{"compound": "bond scission of adsorbed AlHI that gives AlI* and H* on copper (111)", "method": "rev-vdW-DF2", "Al-H bond length in the transition state (breaking bond) [Å]": 1.92, "rigid-slab imaginary frequency at the first-order saddle point, given as a positive number [1/cm]": 223, "net QTAIM charge on the adsorbate in the transition state [e]": 0.54, "ZPE difference between transition state and initial state [eV]": -0.03}
{"compound": "bond scission of adsorbed AlHCl₂ that gives AlCl₂* and H* on rhodium (111)", "method": "rev-vdW-DF2", "Al-H bond length in the transition state (breaking bond) [Å]": 2.30, "rigid-slab imaginary frequency at the first-order saddle point, given as a positive number [1/cm]": 321, "net QTAIM charge on the adsorbate in the transition state [e]": 0.58}
{"compound": "the reaction AlH2(acac)* → AlH(acac)* + H* on Ir(111)", "system": "acac: acetylacetonate", "method": "rev-vdW-DF2", "Al-H bond length in the transition state (breaking bond) [Å]": 2.65, "rigid-slab imaginary frequency at the first-order saddle point, given as a positive number [1/cm]": 48, "net QTAIM charge on the adsorbate in the transition state [e]": 1.10, "ZPE difference between transition state and initial state [eV]": -0.06}
{"compound": "elementary step AlH₂Cl* + * → AlHCl* + H* on RuAl(100) with Al termination", "method": "rev-vdW-DF2", "Al-H bond length in the transition state (breaking bond) [Å]": 3.70, "rigid-slab imaginary frequency at the first-order saddle point, given as a positive number [1/cm]": 263, "net QTAIM charge on the adsorbate in the transition state [e]": -1.67, "ZPE difference between transition state and initial state [eV]": -0.09}
{"compound": "AlH(CH₂CHCH₂)* → Al(CH₂CHCH₂)* + H* on Al/Ir-terminated IrAl(110)", "method": "rev-vdW-DF2", "Al-H bond length in the transition state (breaking bond) [Å]": 2.87, "rigid-slab imaginary frequency at the first-order saddle point, given as a positive number [1/cm]": 339, "net QTAIM charge on the adsorbate in the transition state [e]": 0.76, "ZPE difference between transition state and initial state [eV]": -0.05}
{"compound": "elementary step AlH₃Cl* + * → AlH₂Cl* + H* on Al₃Ti(110) with Al termination", "method": "rev-vdW-DF2", "remark": "the saddle is mainly another motion than the bond's breaking", "Al-H bond length in the transition state (breaking bond) [Å]": 2.31, "rigid-slab imaginary frequency at the first-order saddle point, given as a positive number [1/cm]": 72, "net QTAIM charge on the adsorbate in the transition state [e]": -1.86, "ZPE difference between transition state and initial state [eV]": -0.05}
{"compound": "AlH₃Br* → AlH₂Br* + H* on Al/Sc-terminated Al₃Sc(111)", "method": "rev-vdW-DF2", "remark": "the saddle has no imaginary mode on a rigid slab; the saddle is mainly another motion than the bond's breaking", "Al-H bond length in the transition state (breaking bond) [Å]": 1.80, "net QTAIM charge on the adsorbate in the transition state [e]": -1.13, "ZPE difference between transition state and initial state [eV]": -0.01}
{"compound": "surface reaction AlH₃Br* + TiBr₃* → TiHBr₃* + AlH₂Br* on the Al-terminated γ-TiAl(110) surface", "method": "rev-vdW-DF2", "remark": "further bonds break past the saddle", "Al-H bond length in the transition state (breaking bond) [Å]": 2.17, "H–Ti distance in the transition state, forming bond [Å]": 2.65, "rigid-slab imaginary frequency at the first-order saddle point, given as a positive number [1/cm]": 527, "net QTAIM charge on the adsorbate in the transition state [e]": -2.77, "ZPE difference between transition state and initial state [eV]": -0.03}
{"compound": "the reaction AlH3(N(CH3)3)* → AlH2(N(CH3)3)* + H* on Co(0001)", "method": "rev-vdW-DF2", "remark": "it probably has a faster way to split", "Al-H bond length in the transition state (breaking bond) [Å]": 2.18, "rigid-slab imaginary frequency at the first-order saddle point, given as a positive number [1/cm]": 453, "net QTAIM charge on the adsorbate in the transition state [e]": 0.70}
{"compound": "the reaction AlH3Cl* → AlH2Cl* + H* on Al/Co-terminated CoAl(110)", "method": "rev-vdW-DF2", "remark": "the barrier may be too low, as DFT didn't follow the whole path", "Al-H bond length in the transition state (breaking bond) [Å]": 2.36, "rigid-slab imaginary frequency at the first-order saddle point, given as a positive number [1/cm]": 389, "net QTAIM charge on the adsorbate in the transition state [e]": -0.21, "ZPE difference between transition state and initial state [eV]": -0.05}
{"compound": "AlH(N(CH₃)₂)* → Al(N(CH₃)₂)* + H* on the Al/Ni-terminated NiAl(110) surface", "method": "rev-vdW-DF2", "Al-H bond length in the transition state (breaking bond) [Å]": 2.53, "rigid-slab imaginary frequency at the first-order saddle point, given as a positive number [1/cm]": 338, "net QTAIM charge on the adsorbate in the transition state [e]": 0.50, "ZPE difference between transition state and initial state [eV]": -0.06}
{"compound": "reaction AlH(hfac)* → Al(hfac)* + H* on Ru(0001)", "system": "hfac: hexafluoroacetylacetonate", "method": "rev-vdW-DF2", "Al-H bond length in the transition state (breaking bond) [Å]": 2.03, "rigid-slab imaginary frequency at the first-order saddle point, given as a positive number [1/cm]": 338, "net QTAIM charge on the adsorbate in the transition state [e]": -0.30, "ZPE difference between transition state and initial state [eV]": -0.04}
{"compound": "the reaction AlH2* → AlH* + H* on Al/Rh-terminated RhAl(110)", "method": "rev-vdW-DF2", "Al-H bond length in the transition state (breaking bond) [Å]": 2.56, "rigid-slab imaginary frequency at the first-order saddle point, given as a positive number [1/cm]": 339, "net QTAIM charge on the adsorbate in the transition state [e]": 0.90, "ZPE difference between transition state and initial state [eV]": -0.04}